Computed values

B3LYP-D4/C-PCM gives the aqueous cleavage of the Ge-O bond of GeF3-OSi(OH)3 (a cluster model of a silicate of Ge) by F⁻ (3 further explicit waters, etchant at 1 mol/L, associative path) (remark: this method missed its lab check) a Gibbs energy rise at 25 °C (between the two points that set ωB97M-V's barrier) of 40.1 kJ/mol.
B3LYP-D4/C-PCM gives the aqueous cleavage of the B-O bond of [B(OH)F2-OSiH3]⁻ (a cluster model of borosilicate glass) by HF with H3O⁺ (3 further explicit waters, etchant at 1 mol/L, its parts already together, dissociative path) (remark: this method missed its lab check) a Gibbs energy rise at 25 °C (between the two points that set ωB97M-V's barrier) of 53.8 kJ/mol.
B3LYP-D4/C-PCM gives the aqueous cleavage of the Si-Si bond of SiF3-SiH2SiH3 (a cluster model of silicon) by F⁻ (3 further explicit waters, etchant at 1 mol/L, associative path) (remark: this method missed its lab check) a Gibbs energy rise at 25 °C (between the two points that set ωB97M-V's barrier) of 88.1 kJ/mol.
B3LYP-D4/C-PCM gives water attack facilitated by HF(aq) on the SiN_x model cluster Si(NH2)3-NH2 with rupture of the Si–N bond (3 further explicit waters, etchant at 1 mol/L, associative path) (remark: this method missed its lab check; another of the molecules may react from a side branch more easily; ωB97M-V's Si-N barriers are far below those from measured etch rates) a Gibbs energy rise at 25 °C (between the two points that set ωB97M-V's barrier) of 30.1 kJ/mol.
B3LYP-D4/C-PCM predicts that the Zn-O bond-breaking reaction between HF and Zn(OH)(H2O)2-OIn(OH)2(H2O) in water (model cluster for oxides of In, Ga, Zn or Sn, including IGZO and ITO) (3 further explicit waters, etchant at 1 mol/L, a path on which the metal first binds the new group) (remark: this method missed its lab check; the metal has fewer neighbors than in many solids, so may react far more easily than its film; the metal may hold too few waters; ωB97M-V's barriers on metals are below measured ones; forms with a further bridge, which can be much lower, were left out) has a Gibbs energy rise at 25 °C (between the two points that set ωB97M-V's barrier) of 43.6 kJ/mol.
B3LYP-D4/C-PCM predicts that the GeH2(OH)-GeH3/H2O etch reaction (germanium cluster model, Ge-Ge bond breaking, H3PO4-assisted, aqueous) (3 further explicit waters, etchant at 1 mol/L, direct path with no adduct) (remark: this method missed its lab check; ωB97M-V's barriers for Ge and SiGe are far above those from measured etch rates) has a Gibbs energy rise at 25 °C (between the two points that set ωB97M-V's barrier) of 153.3 kJ/mol.
B3LYP-D4/C-PCM gives the B(OH)F-OSi(OH)3 + H2F3⁻ reaction in water (B–O cleavage, borosilicate glass cluster model) (3 further explicit waters, etchant at 1 mol/L, associative path) (remark: this method missed its lab check; rough, as its top isn't a saddle) a Gibbs energy rise at 25 °C (between the two points that set ωB97M-V's barrier) of 46.6 kJ/mol.
B3LYP-D4/C-PCM predicts that the Si-H bond of Si(OSiH3)2(SiH3)-H, a model cluster for native silicon oxide, oxidized by aqueous H2O2 with added NH3 (3 further explicit waters, etchant at 1 mol/L, its parts already together, multistep oxidation) (remark: this method missed its lab check) has a Gibbs energy rise at 25 °C (between the two points that set ωB97M-V's barrier) of 67.7 kJ/mol.
B3LYP-D4/C-PCM gives the oxidation of the Al–P bond in the AlP cluster model AlCl2(H2O)-PH2 by Br2 in aqueous solution (3 further explicit waters, etchant at 1 mol/L, multistep oxidation) (remark: this method missed its lab check; rough, as its top isn't a saddle; the metal has fewer neighbors than in many solids, so may react far more easily than its film; the metal may hold too few waters; ωB97M-V's barriers on metals are below measured ones) a Gibbs energy rise at 25 °C (between the two points that set ωB97M-V's barrier) of 7.7 kJ/mol.
B3LYP-D4/C-PCM predicts that the Si-Si bond of SiF2-Si on an edge of an H-terminated ten-atom silicon cluster (a (100) surface model), oxidized by H2O2 in the presence of HCl in water (3 further explicit waters, etchant at 1 mol/L, its parts already together, multistep oxidation) (remark: this method missed its lab check) has a Gibbs energy rise at 25 °C (between the two points that set ωB97M-V's barrier) of 70.1 kJ/mol.
B3LYP-D4/C-PCM predicts that the aqueous cleavage of the Si-Sb bond of SiH2(OH)-SbH2 (a cluster model of antimony-doped silicon) by HF2⁻ with NH4⁺ (3 further explicit waters, etchant at 1 mol/L, its parts already together, associative path) (remark: this method missed its lab check) has a Gibbs energy rise at 25 °C (between the two points that set ωB97M-V's barrier) of 54.0 kJ/mol.
B3LYP-D4/C-PCM predicts that the aqueous cleavage of the Ge-Si bond of Ge(SiH3)2(OH)-SiH3 (a cluster model of SiGe) by acid hydrolysis with H3O⁺ (3 further explicit waters, etchant at 1 mol/L, direct path with no adduct) (remark: this method missed its lab check; probably too high, as the hydronium must stay beside the bond; ωB97M-V's barriers for Ge and SiGe are far above those from measured etch rates) has a Gibbs energy rise at 25 °C (between the two points that set ωB97M-V's barrier) of 181.3 kJ/mol.
B3LYP-D4/C-PCM gives the aqueous cleavage of the Si-P bond of SiH2(OH)-PH2 (a cluster model of phosphorus-doped silicon) by HF2⁻ with NH4⁺ (3 further explicit waters, etchant at 1 mol/L, its parts already together, associative path) (remark: this method missed its lab check) a Gibbs energy rise at 25 °C (between the two points that set ωB97M-V's barrier) of 53.2 kJ/mol.
B3LYP-D4/C-PCM predicts that the aqueous cleavage of the Si-P bond of Si(OH)3-PH2 (a cluster model of phosphorus-doped silicon) by water (3 further explicit waters, in pure water, associative path) (remark: this method missed its lab check) has a Gibbs energy rise at 25 °C (between the two points that set ωB97M-V's barrier) of 95.9 kJ/mol.
B3LYP-D4/C-PCM predicts that Zr–O bond cleavage in Zr(OH)3-OZr(OH)3 (a cluster model of ZrO2) by H3PO4 in aqueous solution (6 further explicit waters, etchant at 1 mol/L, a path on which the metal first binds the new group) (remark: this method missed its lab check; the metal has fewer neighbors than in many solids, so may react far more easily than its film; the metal may hold too few waters; ωB97M-V's barriers on metals are below measured ones; forms with a further bridge, which can be much lower, were left out) has a Gibbs energy rise at 25 °C (between the two points that set ωB97M-V's barrier) of 45.2 kJ/mol.
B3LYP-D4/C-PCM predicts that the aqueous oxidation of the Si-B bond of Si(OH)3-BH3⁻ (a cluster model of boron-doped silicon) by HO2⁻ (3 further explicit waters, etchant at 1 mol/L, one-step oxidation) (remark: this method missed its lab check; continuum solvation is poor at so high a charge) has a Gibbs energy rise at 25 °C (between the two points that set ωB97M-V's barrier) of 77.9 kJ/mol.
B3LYP-D4/C-PCM predicts that the aqueous-phase hydrolysis of the In-N linkage by water in the InCl2(H2O)-NHIn(OH)2(H2O) cluster representing InN (3 further explicit waters, in pure water, hydrolysis) (remark: this method missed its lab check; the metal has fewer neighbors than in many solids, so may react far more easily than its film; the metal may hold too few waters; ωB97M-V's barriers on metals are below measured ones; forms with a further bridge, which can be much lower, were left out) has a Gibbs energy rise at 25 °C (between the two points that set ωB97M-V's barrier) of 70.8 kJ/mol.
B3LYP-D4/C-PCM predicts that the aqueous reaction Si(OH)3-NH2 + HF2⁻ (Si–N scission, SiN_x cluster model) (2 further explicit waters, etchant at 1 mol/L, associative path) (remark: this method missed its lab check; ωB97M-V's Si-N barriers are far below those from measured etch rates) has a Gibbs energy rise at 25 °C (between the two points that set ωB97M-V's barrier) of 33.9 kJ/mol.